B3LYP-D4/C-PCM predicts that the first transition state in the aqueous cleavage of the B-O bond of B(OH)2-OSi(OH)3 (a cluster model of borosilicate glass) by H3PO4 (1 further explicit water, etchant at 1 mol/L, associative path; at this point: B-O forms) has a B–O(leaving group) distance of 1.410 Å, an imaginary frequency magnitude of 177 1/cm, an incipient B–O bond length of 1.844 Å and an angle between the forming bond and the leaving-group bond of 102 °.